Calculations on an O atom (of a hydroxyl; neighbours Ga at 1.86 Å (which has 5 O), Ga at 1.95 Å (5 O); H at 0.970 Å; 0.97 Å from the defect) at interstitial H (charge +1; as a hydroxyl; nearest metals Ga at 2.3 Å, Ga at 2.3 Å, Ga at 2.8 Å, Ga at 2.8 Å and Ga at 3.2 Å) in a-Ga<sub>2</sub>O<sub>3</sub> (spectral broadening 1 eV, measured ZnO peak used as the energy calibration standard) with r2SCAN with half a core hole (remark: not checked against measurements; a learned potential made the glass) yield an O K-edge σ<sub>abs</sub> at peak 1 of 2 of 1.13 Mb and an O K-edge absorption cross section at the 2nd of 2 peaks of 1.39 Mb.